[HSE06] actinium oxide (Ac2O3) [Cmcm]: computed band gap E_g = 4.72 eV
[r2SCAN+rVV10] fluorite-type CuAl2 [Fm-3m]: computed band gap E_g = 0.00 eV; vs measured: CuAl2 (CuAl2 type, I4/mcm): band gap = 0 eV (a metal, no gap)
[HSE06] BaMgThTiO6 [Pc]: computed band gap E_g = 4.83 eV
[G0W0 with spin-orbit coupling] thortveitite-type Mg2As2O7 [C2/m]: computed band gap E_g = 6.94 eV
[HSE06] lutetium tin oxide (Lu2Sn2O7) [P41212]: computed band gap E_g = 4.23 eV
[HSE06] tellurantimony (Sb2Te3) (remark: without spin-orbit coupling): computed band gap E_g = 0.43 eV; vs measured: band gap = 0.3 eV (rhombohedral)
[HSE06] copper gold tantalum selenide (Cu3Au3Ta2Se8) [R3m]: computed band gap E_g = 2.43 eV
[HSE06] lead bismuth telluride (Pb3Bi2Te6) [C2/m] (remark: without spin-orbit coupling): computed band gap E_g = 0.91 eV
[r2SCAN+rVV10] magnesium scandium sulfide (Mg2ScS3) [P-3m1]: computed band gap E_g = 0.00 eV
[HSE06] calcium lanthanum cerium nitride (CaLa2CeN4) [C2/m]: computed band gap E_g = 1.64 eV
[HSE06] lutetium bismuth oxide (LuBi3O6) [R-3]: computed band gap E_g = 3.45 eV
[HSE06] Si5As2 [Cmcm]: computed band gap E_g = 0.90 eV
[HSE06] sodium silver aluminum arsenide (Na2AgAlAs2) [Ibam]: computed band gap E_g = 1.10 eV
[HSE06] Cs3SrBiZrTe3 [P21/c]: computed band gap E_g = 1.91 eV
[HSE06] YScO2Se [P3m1]: computed band gap E_g = 2.68 eV
[HSE06] stannite Cu2ZnSiTe4 [I-42m]: computed band gap E_g = 1.04 eV; vs measured: band gap = 1.47 eV (stannite, 300 K, direct)